Calculated properties

Ti2SiC (P63/mmc), element: Si by PBEsol, harmonic => Si RMS thermal displacement per Cartesian direction at 298 K from PBEsol 0.090 Å